Calculated properties

We ran r²SCAN on Al4PtRh2Ni (No. 166) and found that its average partial charge on nickel by Bader partitioning is -1.26 e, its average partial charge on rhodium by Bader partitioning is -2.25 e, its average partial charge on platinum by Bader partitioning is -2.43 e and its average partial charge on aluminum by Bader partitioning is 2.05 e.
We ran r²SCAN on AgY5 (No. 12) and found that its stiffness coefficient c44 is 32.7 GPa, its stiffness coefficient c55 is 25.5 GPa, its stiffness coefficient c66 is 28.5 GPa, its stiffness coefficient c15 is -4.8 GPa, its stiffness coefficient c25 is -3.3 GPa and its stiffness coefficient c35 is 11.1 GPa.